Simulation summary

Task: estimate the B2GP-PLYP-D3(BJ)//ωB97X-D3(BJ) result for the gas-phase dissociative ionization e⁻ + Si(NH2)(NMe2) → Si(NMe2) + NH2⁺ + 2 e⁻ (remark: not checked against measurements).
Answer: thermochemical onset at 0 K 15.22 eV

Q: What does PBE0-D3(BJ)//ωB97X-D3(BJ) give for the gas-phase DEA reaction BH₃ + e⁻ → BH₂⁻ + H (remark: not checked against measurements; a ground state's spin is unsure)?
A: The thermochemical onset at 0 K is 3.91 eV.

Task: estimate the r²SCAN-D4//ωB97X-D3(BJ) result for the gas-phase dissociative electron attachment e⁻ + TaO(OMe)3 → TaO(OMe)2 + OCH3⁻ (remark: not checked against measurements).
Answer: thermochemical onset at 0 K 3.42 eV

Task: estimate the r²SCAN-D4//ωB97X-D3(BJ) result for the gas-phase dissociative electron attachment e⁻ + RhCp(C4H6) → Rh(C4H6) + Cp⁻ (ligand: butadiene) (remark: not checked against measurements).
Answer: thermochemical onset at 0 K 2.72 eV

Task: estimate the ωB97M-V//ωB97X-D3(BJ) result for the gas-phase ion-pair formation e⁻ + Si(OH)2(OMe)2 → Si(OH)2(OMe)⁺ + OCH3⁻ + e⁻ (remark: not checked against measurements).
Answer: thermochemical onset at 0 K 10.22 eV

Task: estimate the B2GP-PLYP-D3(BJ)//ωB97X-D3(BJ) result for the gas-phase dissociative electron attachment e⁻ + ZrF4(NMe3) → ZrF3(NMe3)⁻ + F (remark: not checked against measurements).
Answer: thermochemical onset at 0 K 6.48 eV

Q: What does B2GP-PLYP-D3(BJ)//ωB97X-D3(BJ) give for the gas-phase dissociative ionization e⁻ + iPrCpH → C8H11 (SMILES C[C](C)C1=CC=CC1) + H⁺ + 2 e⁻ (parent molecule: 1-isopropylcyclopentadiene) (remark: this method's mean absolute error is over its lab check's limit; spin-contaminated)?
A: The thermochemical onset at 0 K is 16.83 eV.

Q: What does r²SCAN-D4//ωB97X-D3(BJ) give for the gas-phase dissociative ionization e⁻ + TiCl2(NEtMe) → TiCl(NEtMe)⁺ + Cl + 2 e⁻ (remark: not checked against measurements)?
A: The thermochemical onset at 0 K is 11.20 eV.

Task: estimate the r²SCAN-D4//ωB97X-D3(BJ) result for dissociative electron ionisation of an isolated ReF molecule (products: Re, F⁺, 2 e⁻) (remark: not checked against measurements; includes a large, rough spin-orbit shift; a ground state's spin is unsure).
Answer: thermochemical onset at 0 K 22.26 eV

Task: estimate the CCSD(T)//ωB97X-D3(BJ) result for the gas-phase electron–SbOBr collision process yielding the SbO⁺ fragment ion, a neutral Br atom and 2 free electrons (remark: not checked against measurements).
Answer: thermochemical onset at 0 K 10.79 eV

Task: estimate the PBE0-D3(BJ)//ωB97X-D3(BJ) result for the dissociation of an isolated HfO(OH) molecule into Hf(OH) and O⁻ upon capture of a free electron (remark: not checked against measurements).
Answer: thermochemical onset at 0 K 6.03 eV

Q: What does PBE0-D3(BJ)//ωB97X-D3(BJ) give for the gas-phase dissociative ionization e⁻ + Ge(vinyl)3 → Ge(vinyl)2⁺ + C2H3 + 2 e⁻ (remark: not checked against measurements)?
A: The thermochemical onset at 0 K is 10.08 eV.

Q: What does B2GP-PLYP-D3(BJ)//ωB97X-D3(BJ) give for the gas-phase dissociative ionization e⁻ + AlMe → Al + CH3⁺ + 2 e⁻ (remark: not checked against measurements)?
A: The thermochemical onset at 0 K is 12.74 eV.

Task: estimate the PBE0-D3(BJ)//ωB97X-D3(BJ) result for the gas-phase dissociative ionization e⁻ + HfH(NMe2) → HfH + NMe2⁺ + 2 e⁻ (remark: not checked against measurements; the spin-orbit correction may lower a closed shell slightly too much; a ground state's spin is unsure; the ion is taken intact, though it has a lower isomer).
Answer: thermochemical onset at 0 K 12.76 eV

Q: What does PBE0-D3(BJ)//ωB97X-D3(BJ) give for the gas-phase dipolar dissociation HOCH₂CH₂OH + e⁻ → CH₂CH₂OH⁺ (rearranged) + OH⁻ + e⁻ (parent molecule: ethylene glycol) (remark: not checked against measurements)?
A: The thermochemical onset at 0 K is 8.75 eV.

Task: estimate the B2GP-PLYP-D3(BJ)//ωB97X-D3(BJ) result for dissociative electron attachment to gas-phase La(SH) giving SH⁻ and La (remark: not checked against measurements; spin-contaminated; an atom's spin-orbit lowering may be too small).
Answer: thermochemical onset at 0 K 1.73 eV

Task: estimate the CCSD(T)//ωB97X-D3(BJ) result for the gas-phase electron–CFBrI collision process yielding the CFI⁺ fragment ion, a neutral Br atom and 2 free electrons (remark: not checked against measurements).
Answer: thermochemical onset at 0 K 11.28 eV

Q: What does r²SCAN-D4//ωB97X-D3(BJ) give for the gas-phase dissociative ionization e⁻ + WOCl4(OMe2) → WCl4(OMe2)⁺ + O + 2 e⁻ (remark: not checked against measurements)?
A: The thermochemical onset at 0 K is 13.51 eV.

Task: estimate the r²SCAN-D4//ωB97X-D3(BJ) result for the gas-phase dissociative ionization e⁻ + SnH3(iPr) → SnH3⁺ + iPr + 2 e⁻ (remark: not checked against measurements).
Answer: thermochemical onset at 0 K 10.01 eV

Q: What does CCSD(T)//ωB97X-D3(BJ) give for the dissociation of an isolated LaCl₂I molecule into LaCl₂ and I⁻ upon capture of a free electron (remark: not checked against measurements)?
A: The thermochemical onset at 0 K is 0.87 eV.

Task: estimate the r²SCAN-D4//ωB97X-D3(BJ) result for the gas-phase dissociative ionization e⁻ + Y(EtCp)2 → Y(EtCp)⁺ (rearranged) + EtCp + 2 e⁻ (remark: not checked against measurements).
Answer: thermochemical onset at 0 K 9.09 eV

Task: estimate the r²SCAN-D4//ωB97X-D3(BJ) result for the fragmentation of an isolated Si(SiCl₃)Cl molecule into SiCl⁻ and SiCl₃ upon electron attachment (remark: not checked against measurements).
Answer: thermochemical onset at 0 K 0.98 eV

Q: What does CCSD(T)//ωB97X-D3(BJ) give for the gas-phase dissociative ionization e⁻ + AlMe2(iPr) → AlMe2 + iPr⁺ + 2 e⁻ (remark: not checked against measurements)?
A: The thermochemical onset at 0 K is 10.52 eV.

Q: What does B2GP-PLYP-D3(BJ)//ωB97X-D3(BJ) give for electron-attachment-induced dissociation of gaseous FeCl into Fe⁻ and a neutral chlorine atom (remark: not checked against measurements; a ground state's spin is unsure)?
A: The thermochemical onset at 0 K is 3.33 eV.